Simulation summary

At the mBEEF level, SrMg5 in P6/mmm shows a volume of 27.9 Å³/atom.
At the TPSS level, PdAg in P$\bar{6}$m2, #187 shows a volume of 15.9 Å³/atom.
According to r²SCAN, RbAlBr3Cl3 in P1 (remark: doubtful) has a hole mass (harmonic mean over directions) of 6.554 m_e.
At the GGA-PBEsol level, InGeSbI$_6$ in P312, #149 shows a lowest optical phonon at the zone centre (negative if imaginary) of 18.60 cm⁻¹.
At the PET-OMat-S (machine-learned potential) level, CaO2 in C2/c (-3% biaxial strain in the (001) plane) shows a mean lattice thermal conductivity at 300 K of 11.47 W/(m K) and a mean lattice thermal conductivity at 300 K with a single isotope of each element of 11.62 W/(m K).
At the r²SCAN+SOC level, Sn2TeS3 in R-3m shows a volume of 26.3 Å³/atom.
At the HSE level, CuGa$_3$P$_2$Se$_2$ in P$\bar{4}$m2, #115 shows a computed band gap of 1.54 eV.
According to HSE, ordered Sn$_{0.125}$Si$_{0.875}$ in Cm, #8 (under biaxial strain of -1.6% in the (001) plane) has a lowest optical phonon at the zone centre (negative if imaginary) of 72.66 cm⁻¹.
At the BEEF-vdW level, BiAlO$_2$S in P4mm, #99 shows a volume of 15.8 Å³/atom.
According to GGA-PBEsol, In$_3$TaS$_4$ in I$\bar{4}$3m, #217 (remark: doubtful) has a mean electron effective mass of 0.57 m_e.
At the r²SCAN level, In$_4$B$_2$As$_3$Sb$_3$ in P3m1, #156 shows a lowest optical phonon at the zone centre (negative if imaginary) of 23.31 cm⁻¹.
At the WC level, LaRuGa5 in P4/mmm shows a volume of 19.1 Å³/atom.